First-principles data

Q: What does PBE0 give for NaLa2TlS4 [P2/m]?
A: The calculated band gap is 3.10 eV.

Q: What does GGA-PBEsol give for Mo6Al7 [R-3m] (uniaxial [0001] strain of +1%)?
A: The volume is 14.7 Å³ per atom.